DFT results

DD-PBE0 on HSE06 geometries predicts that the Ta–H complex (Ta_Hf–H_i) in m-HfO2 (charge -1, spin 1/2, about C1 symmetry, nucleus: Ta with 1 H at 1.79 Å and 7 O at 2.07 to 2.31 Å, part of the defect and with the most spin) (remark: transition-metal guests' couplings missed their lab check; much of the isotropic part may be the PAW potential's error; the PAW potential made test molecules' isotropic parts too large; the orbital term is left out, and may be large; the isotropic part lacks core polarization) has an isotropic hyperfine coupling constant of ¹⁸¹Ta of -599 MHz.

DFT-HSE06 gives Ta on Hf's site in HfZrO4 (space group Pc) (polar orthorhombic phase, Hf and Zr in alternate (001) planes, charge -1, spin 1, about C1 symmetry, nucleus: Ta with 7 O at 2.11 to 2.30 Å, part of the defect and with the most spin) (remark: transition-metal guests' couplings missed their lab check; much of the isotropic part may be the PAW potential's error; the PAW potential made test molecules' isotropic parts too large; the orbital term is left out, and may be large; the isotropic part lacks core polarization; in a test radical the isotropic part was over 25% off the all-electron value) an isotropic hyperfine coupling constant of ¹⁸¹Ta of -433 MHz.